Calculated properties

formula	space group	system	theory	remark	result	experimental value
TiSiO4	Pnc2, No. 30	-	PET-MAD-S 1.6+D3(BJ) (machine-learned potential)	-	lowest optical phonon at the zone centre (negative if imaginary) 181.6 cm⁻¹; mean lattice thermal conductivity at 300 K 10.86 W/(m K); mean lattice thermal conductivity at 300 K with a single isotope of each element 10.92 W/(m K)	-
AgK2Rb3Sb2	R-3m, No. 166	-	revPBE0	-	calculated band gap 1.88 eV	-
LaLuO3	P-6m2	-	r2SCAN+D3(BJ)	-	static dielectric constant 13.2	LaLuO3 (perovskite, Pnma): static permittivity 22 (single crystal)
InZrSc2	P4/mmm, No. 123	+1% biaxial strain in the (001) plane	PET-OMAD-S (machine-learned potential)	doubtful: it relaxed to a cell whose proportions differ from the given one's by over 8%; without LO-TO splitting	highest zone-center phonon 185 cm-1	-